DFT results

r²SCAN predicts that an O atom (bonded to 1 In, 1 Ga and 1 Zn; 3.16 Å from the defect) at an O vacancy holding two H (charge 0; as two H on metals; the missing O was bonded to 2 In and 2 Zn; nearest metals In at 1.9 Å, In at 2.2 Å, Zn at 2.3 Å, Zn at 2.3 Å and Ga at 3.4 Å) in amorphous InGaZnO4 of low density (5.24 g/cm³) (remark: such values missed their lab check; a learned potential made the glass) has a ¹⁷O quadrupole coupling constant (C_Q) of 4.72 MHz and an asymmetry parameter of the nuclear quadrupole interaction of 0.62.
r2SCAN with semicore states gives an O atom (bonded to 1 In, 1 Ga and 1 Zn at 1.95 to 2.07 Å) in amorphous In-Ga-Zn oxide (In:Ga:Zn = 4:2:3) (defect-free, quenched sample 6) (remark: such values missed their lab check; a learned potential made the glass) a ¹⁷O quadrupole coupling constant (C_Q) of 3.44 MHz.
LAK on r2SCAN geometries gives an O atom (bonded to 2 In and 1 Ga; 3.66 Å from the defect) at an O vacancy holding one H (charge -1; as H on metal; the missing O was bonded to 2 In and 1 Ga; nearest metals In at 1.9 Å, Ga at 2.1 Å, In at 2.3 Å, Zn at 2.7 Å and Zn at 3.2 Å) in amorphous In-Ga-Zn-O (In:Ga:Zn = 2:1:1) (remark: such values missed their lab check; a learned potential made the glass; it may ionize in a larger cell; metals trap two of the electrons, and in HSE06 such forms are almost never as stable as charge +1) a ¹⁷O quadrupole coupling constant (C_Q) of 5.43 MHz.
r²SCAN predicts that an O atom (bonded to 2 In and 1 Ga; 3.66 Å from the defect) at an O vacancy (charge +2; the missing O was bonded to 2 In and 1 Zn; nearest metals Zn at 2.1 Å, In at 2.4 Å, In at 2.4 Å, Zn at 3.0 Å and In at 3.3 Å) in amorphous In-Ga-Zn oxide (In:Ga:Zn = 5:1:6) (remark: such values missed their lab check; a learned potential made the glass; includes a lasting rearrangement of the glass) has a ¹⁷O quadrupole coupling constant (C_Q) of 4.00 MHz and an asymmetry parameter of the nuclear quadrupole interaction of 0.89.
r2SCAN with semicore states predicts that an O atom (bonded to 1 In, 1 Ga and 1 Zn at 1.79 to 2.12 Å) in amorphous In-Ga-Zn oxide (In:Ga:Zn = 2:1:2) (defect-free, quenched sample 4) (remark: such values missed their lab check; a learned potential made the glass) has a ¹⁷O quadrupole coupling constant (C_Q) of 4.25 MHz.
HSE06 on r2SCAN geometries predicts that an O atom (bonded to 2 In and 1 Ga; 2.83 Å from the defect) at an O vacancy holding one H (charge +1; as H on metal; the missing O was bonded to 3 In and 1 Ga; nearest metals Ga at 2.0 Å, In at 2.3 Å, In at 2.4 Å, In at 2.5 Å and In at 2.9 Å) in amorphous In-Ga-Zn-O (In:Ga:Zn = 3:1:1) (remark: such values missed their lab check; a learned potential made the glass) has a ¹⁷O quadrupole coupling constant (C_Q) of 3.15 MHz.
HSE06 on r2SCAN geometries gives an O atom (bonded to 1 In, 1 Ga and 1 Zn; 3.79 Å from the defect) at interstitial H (charge -1; as a hydroxyl; nearest metals Zn at 2.3 Å, Zn at 2.5 Å, In at 2.8 Å, In at 2.8 Å and Zn at 2.9 Å) in amorphous In-Ga-Zn-O (In:Ga:Zn = 3:1:2) (remark: such values missed their lab check; a learned potential made the glass; it may ionize in a larger cell; metals trap two of the electrons, and in HSE06 such forms are almost never as stable as charge +1) a ¹⁷O quadrupole coupling constant (C_Q) of -5.18 MHz.
r²SCAN gives an O atom (bonded to 3 In at 2.07 to 2.12 Å) in non-crystalline In-Ga oxide of metal composition In:Ga = 3:1 (pristine structure from quench run 3) (remark: such values missed their lab check; a learned potential made the glass) a ¹⁷O quadrupole coupling constant (C_Q) of 4.06 MHz and an asymmetry parameter of the nuclear quadrupole interaction of 0.49.
LAK on r2SCAN geometries gives an O atom (bonded to 4 Zn; 3.03 Å from the defect) at an O vacancy holding two H (charge +2; as one H on metal and a hydroxyl; the missing O was bonded to 1 In and 3 Zn; nearest metals Zn at 1.9 Å, Zn at 2.0 Å, Zn at 2.4 Å, In at 2.6 Å and Ga at 3.1 Å) in amorphous In-Ga-Zn oxide (In:Ga:Zn = 1:1:4) (remark: such values missed their lab check; a learned potential made the glass) a ¹⁷O quadrupole coupling constant (C_Q) of -1.91 MHz.
LAK on r2SCAN geometries predicts that an O atom (bonded to 2 Ga and 1 Zn; 2.82 Å from the defect) at an O vacancy holding one H (charge -1; as H on metal; the missing O was bonded to 3 In and 1 Ga; nearest metals In at 2.2 Å, In at 2.2 Å, Ga at 2.6 Å, In at 2.9 Å and In at 3.0 Å) in amorphous In-Ga-Zn-O (In:Ga:Zn = 4:1:1) (remark: such values missed their lab check; a learned potential made the glass; metals trap two of the electrons, and in HSE06 such forms are almost never as stable as charge +1; includes a lasting rearrangement of the glass) has a ¹⁷O quadrupole coupling constant (C_Q) of 3.65 MHz.
r²SCAN predicts that an O atom (bonded to 1 In and 3 Zn; 3.49 Å from the defect) at an O vacancy (charge +2; the missing O was bonded to 1 In and 3 Zn; nearest metals Zn at 2.1 Å, In at 2.2 Å, Zn at 2.3 Å, Zn at 2.4 Å and In at 3.4 Å) in non-crystalline In-Zn oxide of metal composition In:Zn = 1:3 (remark: such values missed their lab check; a learned potential made the glass; includes a lasting rearrangement of the glass) has a ¹⁷O quadrupole coupling constant (C_Q) of 2.56 MHz and an asymmetry parameter of the nuclear quadrupole interaction of 0.54.
HSE06 on r2SCAN geometries predicts that an O atom (bonded to 3 Ga; 3.80 Å from the defect) at an O vacancy holding one H (charge +1; as H on metal; the missing O was bonded to 3 Ga; nearest metals Ga at 1.7 Å, Ga at 2.5 Å, Ga at 2.6 Å, Ga at 3.6 Å and Ga at 3.6 Å) in amorphous Ga2O3 (remark: such values missed their lab check; a learned potential made the glass; includes a lasting rearrangement of the glass) has a ¹⁷O quadrupole coupling constant (C_Q) of 4.24 MHz.
HSE06 on r2SCAN geometries predicts that an O atom (bonded to 1 Ga and 3 Zn; 3.81 Å from the defect) at an O vacancy holding one H (charge +1; as H on metal; the missing O was bonded to 1 Ga and 2 Zn; nearest metals Ga at 1.9 Å, Zn at 2.0 Å, Zn at 2.6 Å, Zn at 2.8 Å and Zn at 2.9 Å) in amorphous Ga-Zn oxide (Ga:Zn = 1:5) (remark: such values missed their lab check; a learned potential made the glass; includes a lasting rearrangement of the glass) has a ¹⁷O quadrupole coupling constant (C_Q) of -3.01 MHz.
LAK on r2SCAN geometries gives an O atom (bonded to 2 In and 1 Ga; 2.99 Å from the defect) at interstitial H (charge -1; as H on metal; nearest metals Ga at 1.8 Å, Zn at 1.9 Å, In at 2.0 Å, Ga at 3.3 Å and Zn at 3.7 Å) in amorphous In-Ga-Zn-O (In:Ga:Zn = 2:2:1) (remark: such values missed their lab check; a learned potential made the glass; usually not the lowest form at this charge) a ¹⁷O quadrupole coupling constant (C_Q) of 4.50 MHz.
LAK on r2SCAN geometries predicts that an O atom (bonded to 1 Ga and 2 Zn; 2.83 Å from the defect) at an O vacancy holding one H (charge +1; as H on metal; the missing O was bonded to 2 Ga and 2 Zn; nearest metals Ga at 1.8 Å, Ga at 2.3 Å, Zn at 2.3 Å, Zn at 2.5 Å and Zn at 3.2 Å) in amorphous In-Ga-Zn-O (In:Ga:Zn = 1:3:6) (remark: such values missed their lab check; a learned potential made the glass) has a ¹⁷O quadrupole coupling constant (C_Q) of 4.65 MHz.
LAK on r2SCAN geometries predicts that an O atom (neighbours Ga at 1.79 Å (which has 4 O), In at 2.08 Å (5 O), In at 2.31 Å (6 O); 2.77 Å from the defect) at an O vacancy holding one H (charge -1; as H on metal; the missing O was bonded to 1 In and 2 Ga; nearest metals Ga at 1.9 Å, In at 2.5 Å, Ga at 2.7 Å, In at 3.0 Å and In at 3.6 Å) in amorphous In-Ga-Zn-O (In:Ga:Zn = 1:2:1) (remark: such values missed their lab check; a learned potential made the glass; metals trap two of the electrons, and in HSE06 such forms are almost never as stable as charge +1; includes a lasting rearrangement of the glass; the sign means little, as η is near 1) has a ¹⁷O quadrupole coupling constant (C_Q) of 4.59 MHz and an asymmetry parameter of the nuclear quadrupole interaction of 0.97.